Calculated properties

We ran PBEsol on HSE06 geometries on a tungsten interstitial in wurtzite GaN (P6₃mc) (charge +2, spin 1, about Cs symmetry, nucleus: Ga with 4 N at 1.89 to 2.05 Å and 1 Ga at 2.62 Å, 3.25 Å from the atom with the most spin, mean of 2 alike) (remark: the isotropic part lacks core polarization) and found that its A_iso(⁶⁹Ga) is 40.2 MHz and its dipolar hyperfine coupling T(⁶⁹Ga) (A∥ = A_iso + 2T) is 1.69 MHz.